A-type lanthanum sesquioxide, La-site Y neighboring La-site Si (Y_La–Si_La), charge 0, spin 1/2, about Cs symmetry, nucleus: La with 7 O at 2.35 to 2.75 Å, 6.64 Å from the atom with the most spin, mean of 2 alike by r²SCAN on HSE06 geometries (remark: this charge is never the stable one; the isotropic part lacks core polarization) => ¹³⁹La Fermi contact hyperfine coupling 12.9 MHz, anisotropic HF constant b of ¹³⁹La (defined by A∥ = a + 2b) -0.23 MHz